Calculated properties

Within r²SCAN, the (101) facet of orthorhombic YWC$_2$ [Pnma] is found to have a surface energy per unit area of 1.90 J/m^2.

The (105) facet of tetragonal ScNbNi$_2$Sn$_2$ [I-42d] (spin-restricted) was studied in r²SCAN, where its surface energy per unit area equals 2.11 J/m^2.